| Formula | Space group | System | Functional | Work function [eV] |
|---|---|---|---|---|
| rock salt SnAs | Fm-3m | (210) slab | DFT-r2SCAN | 4.5 |
| tetragonal Ti₅AlSb₂ | I4/mcm | (001) slab | DFT-r2SCAN | 3.7 |
| cubic LaNi₄Pb | F-43m | (110) slab | r²SCAN+rVV10 | 3.9 |
| cubic Co₂S | Fm-3m | (100) slab, non-spin-polarized | DFT-PBE | 5.1 |
| cubic ScMo₃ | Pm-3n | (211) slab | DFT-r2SCAN | 3.6 |
| BaAu | Pnma | (100) surface | DFT-PBE | 2.1 |
| cubic LaBi | Fm-3m | (100) slab | DFT-PBE | 3.8 |
| RaPtSi | P213 | (110) surface | DFT-r2SCAN | 2.0 |
| tetragonal CaRh₂Si₂ | I4/mmm | (103) slab | DFT-r2SCAN | 4.0 |
| orthorhombic Ca₂DySi₃ | Pnma | (301) slab | DFT-r2SCAN | 2.2 |
| tetragonal SrGa₄ | I4/mmm | (110) slab | DFT-PBE | 3.6 |
| tetragonal LaNi₂Be₂ | I4/mmm | (112) slab, non-spin-polarized | DFT-r2SCAN | 3.2 |
| HfIr2Pt | P4/mmm | (111) surface | DFT-r2SCAN | 5.0 |
| cubic Nb₃Sb₄Te₃ | Im-3m | (411) slab | DFT-r2SCAN | 4.5 |
| cubic ThAuPb | F-43m | (110) slab | DFT-r2SCAN | 3.9 |
| monoclinic Ba₂IrPtGa₂ | P2₁ | (10-1) slab | r²SCAN+rVV10 | 2.3 |
| trigonal CsY₂Te₃ | P-3m1 | (01-12) slab | DFT-PBE | 2.9 |
| cubic BaSrAuGa | F-43m | (110) slab | r²SCAN+rVV10 | 2.7 |
| tetragonal RbPd₂P₂ | P4/mmm | (001) slab | DFT-r2SCAN | 1.7 |
| orthorhombic CaThIr | Pnma | (001) slab | r²SCAN+rVV10 | 2.9 |
| trigonal YZr₂W₃Re₃ | P-3m1 | (0001) slab | DFT-r2SCAN | 2.5 |
| AgMo6S8 | R-3 | (11-20) surface | DFT-r2SCAN | 5.4 |
| LaNi2Si2 | I4/mmm | (103) surface, no spin | r²SCAN+rVV10 | 3.7 |
| trigonal CaNi₂Al₄Si₃ | P-3m1 | (0001) slab, non-spin-polarized | DFT-r2SCAN | 2.1 |